{"compound": "Cu2ZrF8", "space_group": "I422", "system": "(101) surface, 4.7 Å film", "method": "GGA-PBEsol", "γ_surf [J m⁻²]": 0.3}
{"compound": "Mg2AuSn(110) surface", "space_group": "#123", "system": "11.5 Å film", "method": "PET-OMat-S (machine-learned potential)", "γ_surf [J m⁻²]": 0.6}
{"compound": "Pt2ZnGa2(100) surface", "space_group": "#127", "system": "13.9 Å film", "method": "r2SCAN+SOC", "remark": "doubtful: it includes the strain energy of another functional's geometry", "γ_surf [J m⁻²]": 1.6}
{"compound": "Ag3Cu2Al3", "space_group": "R3m", "system": "(11-20) surface, 4.2 Å film", "method": "HSE12s", "remark": "doubtful: it includes the strain energy of another functional's geometry", "γ_surf [J m⁻²]": 1.0}
{"compound": "CoAlGe(100) surface", "space_group": "#129", "system": "7.8 Å film", "method": "DFT-LDA", "remark": "doubtful: it includes the strain energy of another functional's geometry", "γ_surf [J m⁻²]": 1.7}
{"compound": "TbAgTe2", "space_group": "P-421m", "system": "(100) surface, 3.5 Å film", "method": "MACE-MPA-0 (machine-learned potential)", "remark": "not the ground state", "γ_surf [J m⁻²]": 0.5}
{"compound": "Ag2Cu3In(010) surface", "space_group": "#8", "system": "6.1 Å film", "method": "DFT-LDA", "remark": "doubtful: it includes the strain energy of another functional's geometry", "γ_surf [J m⁻²]": 1.2}
{"compound": "InSn3(11-20) surface", "space_group": "#187", "system": "6.6 Å film", "method": "PET-MAD-S 1.6 (machine-learned potential)", "γ_surf [J m⁻²]": 0.2}
{"compound": "Cs2CaCd2S4(010) surface", "space_group": "#12", "system": "8.4 Å film", "method": "r²SCAN", "γ_surf [J m⁻²]": 0.5}
{"compound": "IrRhZnSn(110) surface", "space_group": "#216", "system": "6.6 Å film", "method": "r2SCAN+SOC", "remark": "doubtful: it includes the strain energy of another functional's geometry", "γ_surf [J m⁻²]": 1.3}
{"compound": "Ti3NbC2N2(11-20) surface", "space_group": "#160", "system": "4.6 Å film", "method": "r²SCAN", "γ_surf [J m⁻²]": 3.4}
{"compound": "Zr2Sn(001) surface", "space_group": "#62", "system": "18.2 Å film", "method": "SG4", "remark": "doubtful: it includes the strain energy of another functional's geometry", "γ_surf [J m⁻²]": 1.9}
{"compound": "TiMoN(110) surface", "space_group": "#109", "system": "5.9 Å film", "method": "r²SCAN", "γ_surf [J m⁻²]": 2.8}
{"compound": "Hf3TiP4(11-20) surface", "space_group": "#156", "system": "3.6 Å film", "method": "r2SCAN+SOC", "remark": "doubtful: it includes the strain energy of another functional's geometry", "γ_surf [J m⁻²]": 1.3}
{"compound": "pyrite-type GeN2(110) surface", "system": "9.9 Å film", "method": "GGA-PBEsol", "γ_surf [J m⁻²]": 2.5}
{"compound": "MnFe2(001) surface", "space_group": "#69", "system": "11.9 Å film", "method": "DFT-LDA", "remark": "doubtful: it includes the strain energy of another functional's geometry", "γ_surf [J m⁻²]": 3.4}